Calculated properties

According to r2SCAN, the (101) surface plane of Zr$_{2}$Fe (space group I4/mcm) (film thickness 6.3 Å) has a work function Φ of 3.80 eV.